Q: What does transition-state theory on RPBE//r2SCAN+rVV10 give for the etch step (*N)3Si(NH2) + HCl(g) → (*N)3SiCl + NH3(g) (HCl replacing NH2) on β-Si3N4(10-10) with 4.5 × 10¹⁴ NH2/cm² and 4.5 × 10¹⁴ NH/cm² (computational cell spanning 1.32 nm² in the surface plane) (remark: r2SCAN+rVV10 missed its lab check on barriers; a higher saddle may lie on the way; a lower path may exist; a proton is already shared or passed in the adsorbed state; the saddle covers only a later part of the step)?
A: The log10(k/s⁻¹) for barrier crossing from the adsorbed state at 25 °C is -11.9, the log10(k/s⁻¹) for barrier crossing from the adsorbed state at 250 °C is -1.4 and the log10(k/s⁻¹) for barrier crossing from the adsorbed state at 600 °C is 4.2.

Task: estimate the DFT-PBEsol result for the band of the antisymmetric C-H stretch of CH2 bonded to C and N (the higher in wavenumber of 2 such; 2 modes per cell) at the reacting site after the step Hf(NEtMe)4 → Hf(NEtMe)3* + NEtMe* on bare Ge(100), with buckled dimers (p(2×2)) (1.3 nm² cell) (remark: another conformer than in r2SCAN+rVV10; the product may have lower forms).
Answer: intensity-weighted mean harmonic frequency 2928 cm-1

Q: What does PBEsol on HSE06 geometries give for N on O's site next to a vacancy of Al in θ-Al2O3 (C2/m) (charge -3, spin 1/2, on the Al site with 4 O at a mean 1.77 Å and the O site with 3 Al at a mean 1.83 Å, about Cs symmetry, nucleus: Al with 4 O at 1.75 to 1.78 Å, 4.25 Å from the atom with the most spin)?
A: The aluminum-27 nuclear quadrupole coupling eQV_zz/h is 5.03 MHz and the Voronoi spin population of the atom is 0.003 electrons.

Q: What does ωB97M-V/SMD//B3LYP-D4 give for the aqueous oxidation of the Si-Ge bond of SiH2(GeH3)-GeH3 (a cluster model of SiGe) by H2O2 (4 further explicit waters, etchant at 1 mol/L, one-step oxidation) (remark: this method missed its lab check)?
A: The G(reactant complex) − G(separated reactants) at 25 °C is 24.9 kJ/mol, the G_TS − G_reactants (separated reactants) for forming Si-O and Ge-O, breaking Si-Ge and O-O and transferring 4 H, at 25 °C is 129.0 kJ/mol and the ΔG(separated reactants → product complex) at 25 °C is -401.2 kJ/mol.

Task: estimate the DFT-PBEsol result for the band of the Si-O stretch of OH bonded to Hf and Si (one mode per cell) at the reacting site before the step O-H* + O-Hf(OMe)3* → (O)2Hf(OMe)2* + MeOH (earlier: Hf(OMe)4 monomer binds at O-H and loses OMe as MeOH) on amorphous SiO2 with 4.1 OH per nm² (1.5 nm² cell) (remark: one small patch, and a learned potential made the glass).
Answer: mean length of the bonds involved in the stretch 1.663 angstrom

Task: estimate the DFT-r2SCAN result for an O atom (bonded to 1 Ga and 3 Zn; 3.30 Å from the defect) at interstitial H (charge +1; as a hydroxyl; nearest metals Zn at 2.3 Å, Zn at 2.5 Å, Ga at 2.6 Å, Zn at 2.8 Å and Ga at 2.9 Å) in amorphous Ga-Zn-O with Ga:Zn = 1:2 (remark: such values missed their lab check; a learned potential made the glass; includes a lasting rearrangement of the glass; the sign means little, as η is near 1).
Answer: ¹⁷O QCC (C_Q) -1.93 MHz and asymmetry parameter η of the electric field gradient tensor 0.98

Q: What does DFT-r2SCAN give for the barium–nitrogen complex (Ba(Hf)–N(O)) in m-hafnia (charge -1, on the O site with 3 Hf at 2.04 to 2.14 Å, atom: N with 1 O at 1.50 Å, 3 Hf at 2.06 to 2.50 Å and 1 Ba at 2.66 Å, part of the defect)?
A: The net Bader charge on N in the ground state is -0.97 e.

Q: What does LAK on r2SCAN geometries give for an O atom (bonded to 3 Ga; 3.35 Å from the defect) at an O vacancy holding one H (charge +1; as H on metal; the missing O was bonded to 2 Ga and 1 Zn; nearest metals Ga at 1.8 Å, Ga at 2.7 Å, Zn at 3.0 Å, Zn at 3.5 Å and Ga at 3.6 Å) in amorphous Ga-Zn oxide (Ga:Zn = 1:1) (remark: such values missed their lab check; a learned potential made the glass)?
A: The ¹⁷O QCC (C_Q) is 5.53 MHz.

Task: estimate the LAK on r2SCAN geometries result for a Ga atom (bonded to 4 O; 3.12 Å from the defect) at interstitial H (charge -1; as H on metal; nearest metals Ga at 1.6 Å, Ga at 2.1 Å, In at 2.9 Å, Ga at 3.0 Å and Ga at 3.0 Å) in amorphous In-Ga-O with In:Ga = 1:5 (remark: such values missed their lab check; a learned potential made the glass; usually not the lowest form at this charge).
Answer: ⁷¹Ga quadrupole coupling constant (C_Q) 14.4 MHz

Q: What does harmonic transition-state theory on optB88-vdW//rev-vdW-DF2 give for the reaction SiI* + H* → HI* + Si* on Mo/Si-terminated tetragonal MoSi2(110) (remark: the same calculation in rev-vdW-DF2 missed its lab check on barriers; no saddle was found on the path)?
A: The log₁₀(k_1/s⁻¹), forward step, per site with θ = 1 for each adsorbed reactant, T = 200 °C is -3.1, the log₁₀(k_1/s⁻¹), forward step, per site with θ = 1 for each adsorbed reactant, T = 300 °C is -0.1, the log₁₀(k_1/s⁻¹), forward step, per site with θ = 1 for each adsorbed reactant, T = 400 °C is 2.1 and the log10 of the reverse rate constant in s⁻¹ at 300 °C, per site at unit coverages is 7.4.

Q: What does DFT-HSE06 give for the zirconium–zirconium complex (Zr(Al)–Zr(Al)) in 2H-aluminum nitride (charge -1, spin 1/2, about Cs symmetry, nucleus: Zr with 5 N at 2.11 to 2.62 Å, part of the defect and with the most spin) (remark: not checked against measurements)?
A: The ⁹¹Zr quadrupole coupling constant C_Q is 30.6 MHz and the η_Q is 0.81.

Q: What does ωB97X-D3(BJ) give for the reactant complex of the gas-phase protolysis Rh(acac)(cod) + (CH3)2NNH2 → Rh(CH3N(CH3)NH)(cod) + Hacac (singlet; Hacac: acetylacetone (enol), acac: acetylacetonate, cod: 1,5-cyclooctadiene)?
A: The ΔS with respect to the free reactants at 298 K and 1 bar is -188.0 J/(mol K) and the sum of Hirshfeld charges on the atoms of the first reactant is -0.10 e.